First-principles data

formula & symmetry & system & method & remark & result \\
\hline
cubic copper (Cu) & Fm-3m & freestanding nanowire (growth direction [100], diameter 0.45 nm), 5 atoms per repeat, 300 K, current along the wire & r²SCAN & not checked against measurements; very sensitive to the Fermi level & ballistic conductance G$_{b}$ 1.39 G₀; ballistic conductance per unit area 0.674 ×10¹⁵ S/m²; ratio of ballistic conductance per cross-sectional area to that of the bulk 0.609; ratio of electrical conductivity to that of the bulk for a common constant relaxation time 0.339 \\
cubic rhodium monosilicide (RhSi) & P2$_{1}$3 & freestanding nanowire (growth direction [110], diameter 1.16 nm), 54 atoms per repeat, as Rh27Si27, 300 K, current along the wire & RPBE on rescaled r2SCAN geometries & not checked against measurements & ballistic conductance G$_{b}$ 2.47 G₀; ballistic conductance per unit area 0.179 ×10¹⁵ S/m²; ratio of ballistic conductance per cross-sectional area to that of the bulk 1.72; ratio of electrical conductivity to that of the bulk for a common constant relaxation time 0.762 \\
cubic metallic rhodium (Rh) & Fm-3m & freestanding nanowire (growth direction [110], diameter 0.96 nm), 14 atoms per repeat, 300 K, current along the wire & PBEsol on rescaled r2SCAN geometries & not checked against measurements; functionals differ widely on its moments & ballistic conductance G$_{b}$ 16.3 G₀; ballistic conductance per unit area 1.79 ×10¹⁵ S/m²; ratio of ballistic conductance per cross-sectional area to that of the bulk 0.770; ratio of electrical conductivity to that of the bulk for a common constant relaxation time 0.508; majority-spin fraction of the ballistic conductance 44 % \\
tetragonal moly disilicide (MoSi$_{2}$) & I4/mmm & freestanding nanowire (growth direction [110], diameter 0.82 nm), 18 atoms per repeat, as Mo6Si12, 300 K, current along the wire & PBEsol + non-self-consistent spin-orbit coupling on rescaled r2SCAN geometries & not checked against measurements; functionals differ widely on its moments; its moments gain little, and may vanish with more k-points & ballistic Landauer conductance at μ − E$_{F}$ = -0.2 eV 3.05 G₀; ballistic Landauer conductance at μ − E$_{F}$ = -0.1 eV 4.87 G₀; ballistic Landauer conductance at μ − E$_{F}$ = +0.1 eV 4.19 G₀; ballistic Landauer conductance at μ − E$_{F}$ = +0.2 eV 3.18 G₀ \\
cubic iridium (Ir) & Fm-3m & freestanding nanowire (growth direction [100], diameter 1 nm), 21 atoms per repeat, 300 K, current along the wire & RPBE on rescaled r2SCAN geometries & not checked against measurements & ballistic Landauer conductance at μ − E$_{F}$ = -0.2 eV 11.7 G₀; ballistic Landauer conductance at μ − E$_{F}$ = -0.1 eV 12.4 G₀; ballistic Landauer conductance at μ − E$_{F}$ = +0.1 eV 6.70 G₀; ballistic Landauer conductance at μ − E$_{F}$ = +0.2 eV 7.08 G₀ \\
TiAl & P4/mmm & free-standing 0.76 nm diameter [110] nanowire, indices of the four-atom cell, 8 atoms per repeat, as Al4Ti4, 300 K, current along the wire & r²SCAN & not checked against measurements; magnetic here, unlike the bulk, perhaps spuriously & ballistic Landauer conductance at μ − E$_{F}$ = -0.2 eV 4.86 G₀; ballistic Landauer conductance at μ − E$_{F}$ = -0.1 eV 3.46 G₀; ballistic Landauer conductance at μ − E$_{F}$ = +0.1 eV 2.60 G₀; ballistic Landauer conductance at μ − E$_{F}$ = +0.2 eV 3.11 G₀ \\
tetragonal copper dialuminide (CuAl$_{2}$) & I4/mcm & freestanding nanowire (growth direction [110], diameter 1.35 nm), 84 atoms per repeat, as Al56Cu28, 300 K, current along the wire & PBEsol on rescaled r2SCAN geometries & not checked against measurements; the k-mesh may miscount a channel & ballistic Landauer conductance at μ − E$_{F}$ = -0.2 eV 6.69 G₀; ballistic Landauer conductance at μ − E$_{F}$ = -0.1 eV 6.79 G₀; ballistic Landauer conductance at μ − E$_{F}$ = +0.1 eV 9.36 G₀; ballistic Landauer conductance at μ − E$_{F}$ = +0.2 eV 7.35 G₀ \\
Pt & Fm-3m & free-standing 0.98 nm diameter [110] nanowire, 14 atoms per repeat, 300 K, current along the wire & r2SCAN on rescaled PBEsol geometries & not checked against measurements & ballistic Landauer conductance at μ − E$_{F}$ = -0.2 eV 14.4 G₀; ballistic Landauer conductance at μ − E$_{F}$ = -0.1 eV 12.6 G₀; ballistic Landauer conductance at μ − E$_{F}$ = +0.1 eV 12.8 G₀; ballistic Landauer conductance at μ − E$_{F}$ = +0.2 eV 12.0 G₀ \\
cubic AlIr & Pm-3m & freestanding nanowire (growth direction [110], diameter 0.57 nm), 8 atoms per repeat, as Al4Ir4, 300 K, current along the wire & r²SCAN & not checked against measurements; gapped, so only thermal carriers conduct and the value is very unsure & ballistic conductance G$_{b}$ 0.0537 G₀; ballistic conductance per unit area 0.0164 ×10¹⁵ S/m²; ratio of ballistic conductance per cross-sectional area to that of the bulk 0.0536; ratio of electrical conductivity to that of the bulk for a common constant relaxation time 0.0125 \\
CoAl & Pm-3m & free-standing 0.46 nm diameter [110] nanowire, 6 atoms per repeat, as Al3Co3, 300 K, current along the wire & RPBE on rescaled PBEsol geometries & not checked against measurements; partly reconstructed from the ideal cut & ballistic Landauer conductance at μ − E$_{F}$ = -0.2 eV 2.07 G₀; ballistic Landauer conductance at μ − E$_{F}$ = -0.1 eV 2.00 G₀; ballistic Landauer conductance at μ − E$_{F}$ = +0.1 eV 2.28 G₀; ballistic Landauer conductance at μ − E$_{F}$ = +0.2 eV 1.90 G₀ \\
cubic ruthenium monoaluminide (RuAl) & Pm-3m & freestanding nanowire (growth direction [111], diameter 0.96 nm), 28 atoms per repeat, as Al14Ru14, 300 K, current along the wire & RPBE on rescaled r2SCAN geometries & not checked against measurements; functionals differ widely on its moments & ballistic Landauer conductance at μ − E$_{F}$ = -0.2 eV 5.70 G₀; ballistic Landauer conductance at μ − E$_{F}$ = -0.1 eV 5.94 G₀; ballistic Landauer conductance at μ − E$_{F}$ = +0.1 eV 5.21 G₀; ballistic Landauer conductance at μ − E$_{F}$ = +0.2 eV 4.27 G₀ \\
hexagonal molybdenum monophosphide (MoP) & P-6m2 & freestanding nanowire (growth direction [2-1-10], diameter 1.21 nm), 26 atoms per repeat, as Mo13P13, 300 K, current along the wire & PBEsol on rescaled r2SCAN geometries & not checked against measurements; functionals differ widely on its moments; the k-mesh may miscount a channel & ballistic conductance G$_{b}$ 7.86 G₀; ballistic conductance per unit area 0.533 ×10¹⁵ S/m²; ratio of ballistic conductance per cross-sectional area to that of the bulk 0.849; ratio of electrical conductivity to that of the bulk for a common constant relaxation time 0.271; majority-spin fraction of the ballistic conductance 46 % \\
cubic aluminium (Al) & Fm-3m & freestanding nanowire (growth direction [100], diameter 0.87 nm), 15 atoms per repeat, 300 K, current along the wire & RPBE on rescaled r2SCAN geometries & not checked against measurements & ballistic conductance G$_{b}$ 7.74 G₀; ballistic conductance per unit area 0.968 ×10¹⁵ S/m²; ratio of ballistic conductance per cross-sectional area to that of the bulk 0.634; ratio of electrical conductivity to that of the bulk for a common constant relaxation time 0.418 \\
NiSi2 & Fm-3m & free-standing 1.21 nm diameter [100] nanowire, 48 atoms per repeat, as Ni16Si32, 300 K, current along the wire & RPBE on rescaled r2SCAN geometries & not checked against measurements & ballistic conductance G$_{b}$ 8.28 G₀; ballistic conductance per unit area 0.535 ×10¹⁵ S/m²; ratio of ballistic conductance per cross-sectional area to that of the bulk 0.941; ratio of electrical conductivity to that of the bulk for a common constant relaxation time 0.494 \\
hexagonal cobalt metal (Co) & P6$_{3}$/mmc & freestanding nanowire (growth direction [2-1-10], diameter 0.98 nm), 18 atoms per repeat, 300 K, current along the wire & r2SCAN on rescaled PBEsol geometries & not checked against measurements; a lower magnetic state may have been missed & ballistic Landauer conductance at μ − E$_{F}$ = -0.2 eV 12.4 G₀; ballistic Landauer conductance at μ − E$_{F}$ = -0.1 eV 12.4 G₀; ballistic Landauer conductance at μ − E$_{F}$ = +0.1 eV 13.5 G₀; ballistic Landauer conductance at μ − E$_{F}$ = +0.2 eV 13.2 G₀ \\
cubic cobalt monosilicide (CoSi) & P2$_{1}$3 & freestanding nanowire (growth direction [100], diameter 0.78 nm), 20 atoms per repeat, as Co10Si10, 300 K, current along the wire & RPBE on rescaled r2SCAN geometries & not checked against measurements; functionals differ widely on its moments; another spin state competes & ballistic Landauer conductance at μ − E$_{F}$ = -0.2 eV 2.58 G₀; ballistic Landauer conductance at μ − E$_{F}$ = -0.1 eV 1.91 G₀; ballistic Landauer conductance at μ − E$_{F}$ = +0.1 eV 2.18 G₀; ballistic Landauer conductance at μ − E$_{F}$ = +0.2 eV 2.22 G₀ \\
cubic AlPt & P2$_{1}$3 & freestanding nanowire (growth direction [111], diameter 1.09 nm), 54 atoms per repeat, as Al27Pt27, 300 K, current along the wire & RPBE on rescaled r2SCAN geometries & not checked against measurements; partly reconstructed from the ideal cut; the k-mesh may miscount a channel & ballistic Landauer conductance at μ − E$_{F}$ = -0.2 eV 2.21 G₀; ballistic Landauer conductance at μ − E$_{F}$ = -0.1 eV 2.40 G₀; ballistic Landauer conductance at μ − E$_{F}$ = +0.1 eV 2.39 G₀; ballistic Landauer conductance at μ − E$_{F}$ = +0.2 eV 2.74 G₀ \\
Mo3Si & Pm-3n & free-standing 0.55 nm diameter [100] nanowire, 8 atoms per repeat, as Mo6Si2, 300 K, current along the wire & RPBE on rescaled r2SCAN geometries & not checked against measurements & ballistic conductance G$_{b}$ 2.06 G₀; ballistic conductance per unit area 0.659 ×10¹⁵ S/m²; ratio of ballistic conductance per cross-sectional area to that of the bulk 0.820; ratio of electrical conductivity to that of the bulk for a common constant relaxation time 0.749; majority-spin fraction of the ballistic conductance 48 % \\
tetragonal niobium monophosphide (NbP) & I4$_{1}$md & freestanding nanowire (growth direction [100], diameter 1.21 nm), 24 atoms per repeat, as Nb12P12, 300 K, current along the wire & RPBE on rescaled r2SCAN geometries & not checked against measurements & ballistic conductance G$_{b}$ 6.31 G₀; ballistic conductance per unit area 0.420 ×10¹⁵ S/m²; ratio of ballistic conductance per cross-sectional area to that of the bulk 6.77; ratio of electrical conductivity to that of the bulk for a common constant relaxation time 3.85; majority-spin fraction of the ballistic conductance 61 % \\
TiSi2 & Fddd & free-standing 0.95 nm diameter [100] nanowire, with a the shortest axis and c the longest, 24 atoms per repeat, as Ti8Si16, 300 K, current along the wire & PBEsol on rescaled r2SCAN geometries & not checked against measurements; partly reconstructed from the ideal cut; functionals differ widely on its moments; its moments gain little, and may vanish with more k-points & ballistic Landauer conductance at μ − E$_{F}$ = -0.2 eV 2.12 G₀; ballistic Landauer conductance at μ − E$_{F}$ = -0.1 eV 2.07 G₀; ballistic Landauer conductance at μ − E$_{F}$ = +0.1 eV 2.64 G₀; ballistic Landauer conductance at μ − E$_{F}$ = +0.2 eV 3.30 G₀ \\
cubic tantalum metal (Ta) & Im-3m & freestanding nanowire (growth direction [111], diameter 0.57 nm), 4 atoms per repeat, 300 K, current along the wire & PBEsol on rescaled r2SCAN geometries & not checked against measurements; partly reconstructed from the ideal cut & ballistic conductance G$_{b}$ 5.35 G₀; ballistic conductance per unit area 1.67 ×10¹⁵ S/m²; ratio of ballistic conductance per cross-sectional area to that of the bulk 0.926; ratio of electrical conductivity to that of the bulk for a common constant relaxation time 0.978; majority-spin fraction of the ballistic conductance 46 % \\
cubic gold (Au) & Fm-3m & freestanding nanowire (growth direction [110], diameter 1.33 nm), 23 atoms per repeat, 300 K, current along the wire & PBEsol + non-self-consistent spin-orbit coupling on rescaled r2SCAN geometries & not checked against measurements & ballistic conductance G$_{b}$ 15.9 G₀; ballistic conductance per unit area 0.910 ×10¹⁵ S/m²; ratio of ballistic conductance per cross-sectional area to that of the bulk 0.993; ratio of electrical conductivity to that of the bulk for a common constant relaxation time 0.881 \\
cubic ruthenium monosilicide (RuSi) & Pm-3m & freestanding nanowire (growth direction [111], diameter 0.56 nm), 10 atoms per repeat, as Ru5Si5, 300 K, current along the wire & PBEsol on rescaled r2SCAN geometries & not checked against measurements; very sensitive to the Fermi level & ballistic conductance G$_{b}$ 1.46 G₀; ballistic conductance per unit area 0.462 ×10¹⁵ S/m²; ratio of ballistic conductance per cross-sectional area to that of the bulk 1.01; ratio of electrical conductivity to that of the bulk for a common constant relaxation time 0.276; majority-spin fraction of the ballistic conductance 54 % \\
cubic nickel monoaluminide (NiAl) & Pm-3m & freestanding nanowire (growth direction [111], diameter 1.07 nm), 38 atoms per repeat, as Al19Ni19, 300 K, current along the wire & PBEsol on rescaled r2SCAN geometries & not checked against measurements & ballistic conductance G$_{b}$ 10.3 G₀; ballistic conductance per unit area 0.889 ×10¹⁵ S/m²; ratio of ballistic conductance per cross-sectional area to that of the bulk 0.821; ratio of electrical conductivity to that of the bulk for a common constant relaxation time 0.657 \\
Mo3Al & Pm-3n & free-standing 0.79 nm diameter [100] nanowire, 16 atoms per repeat, as Al4Mo12, 300 K, current along the wire & r²SCAN & not checked against measurements; magnetic here, unlike the bulk, perhaps spuriously; another spin state competes & ballistic conductance G$_{b}$ 5.02 G₀; ballistic conductance per unit area 0.794 ×10¹⁵ S/m²; ratio of ballistic conductance per cross-sectional area to that of the bulk 1.38; ratio of electrical conductivity to that of the bulk for a common constant relaxation time 1.21; majority-spin fraction of the ballistic conductance 60 % \\
tetragonal dimolybdenum nitride (Mo$_{2}$N) & I4$_{1}$/amd & freestanding nanowire (growth direction [100], diameter 0.8 nm), 18 atoms per repeat, as Mo12N6, 300 K, current along the wire & r²SCAN & not checked against measurements; partly reconstructed from the ideal cut & ballistic Landauer conductance at μ − E$_{F}$ = -0.2 eV 6.64 G₀; ballistic Landauer conductance at μ − E$_{F}$ = -0.1 eV 5.89 G₀; ballistic Landauer conductance at μ − E$_{F}$ = +0.1 eV 3.76 G₀; ballistic Landauer conductance at μ − E$_{F}$ = +0.2 eV 4.90 G₀ \\
hexagonal tantalum mononitride (TaN) & P-6m2 & freestanding nanowire (growth direction [0001], diameter 0.44 nm), 4 atoms per repeat, as Ta2N2, 300 K, current along the wire & PBEsol on rescaled r2SCAN geometries & not checked against measurements & ballistic conductance G$_{b}$ 2.01 G₀; ballistic conductance per unit area 1.05 ×10¹⁵ S/m²; ratio of ballistic conductance per cross-sectional area to that of the bulk 32.9; ratio of electrical conductivity to that of the bulk for a common constant relaxation time 36.8; majority-spin fraction of the ballistic conductance 75 % \\
cubic niobium metal (Nb) & Im-3m & freestanding nanowire (growth direction [110], diameter 0.63 nm), 8 atoms per repeat, 300 K, current along the wire & RPBE on rescaled r2SCAN geometries & not checked against measurements; very sensitive to the Fermi level & ballistic conductance G$_{b}$ 2.69 G₀; ballistic conductance per unit area 0.662 ×10¹⁵ S/m²; ratio of ballistic conductance per cross-sectional area to that of the bulk 0.361; ratio of electrical conductivity to that of the bulk for a common constant relaxation time 0.213 \\
hexagonal tungsten monocarbide (WC) & P-6m2 & freestanding nanowire (growth direction [2-1-10], diameter 1.21 nm), 32 atoms per repeat, as W16C16, 300 K, current along the wire & PBEsol on rescaled r2SCAN geometries & not checked against measurements; functionals differ widely on its moments; its moments gain little, and may vanish with more k-points & ballistic conductance G$_{b}$ 8.51 G₀; ballistic conductance per unit area 0.580 ×10¹⁵ S/m²; ratio of ballistic conductance per cross-sectional area to that of the bulk 1.91; ratio of electrical conductivity to that of the bulk for a common constant relaxation time 1.15; majority-spin fraction of the ballistic conductance 48 % \\
tetragonal tungsten silicide (WSi$_{2}$) & I4/mmm & freestanding nanowire (growth direction [110], diameter 0.58 nm), 9 atoms per repeat, as W3Si6, 300 K, current along the wire & RPBE on rescaled r2SCAN geometries & not checked against measurements; partly reconstructed from the ideal cut & ballistic conductance G$_{b}$ 4.27 G₀; ballistic conductance per unit area 1.22 ×10¹⁵ S/m²; ratio of ballistic conductance per cross-sectional area to that of the bulk 9.18; ratio of electrical conductivity to that of the bulk for a common constant relaxation time 6.86; majority-spin fraction of the ballistic conductance 58 % \\
cubic molybdenum (Mo) & Im-3m & freestanding nanowire (growth direction [100], diameter 0.62 nm), 6 atoms per repeat, 300 K, current along the wire & r²SCAN & not checked against measurements; very sensitive to the Fermi level & ballistic conductance G$_{b}$ 3.48 G₀; ballistic conductance per unit area 0.903 ×10¹⁵ S/m²; ratio of ballistic conductance per cross-sectional area to that of the bulk 0.734; ratio of electrical conductivity to that of the bulk for a common constant relaxation time 0.443 \\
orthorhombic titanium monosilicide (TiSi) & Pnma & freestanding nanowire (growth direction [001], diameter 0.48 nm), 6 atoms per repeat, as Ti3Si3, 300 K, current along the wire & RPBE on rescaled r2SCAN geometries & not checked against measurements; partly reconstructed from the ideal cut; functionals differ widely on its moments; very sensitive to the Fermi level & ballistic Landauer conductance at μ − E$_{F}$ = -0.2 eV 1.65 G₀; ballistic Landauer conductance at μ − E$_{F}$ = -0.1 eV 1.27 G₀; ballistic Landauer conductance at μ − E$_{F}$ = +0.1 eV 1.79 G₀; ballistic Landauer conductance at μ − E$_{F}$ = +0.2 eV 1.91 G₀ \\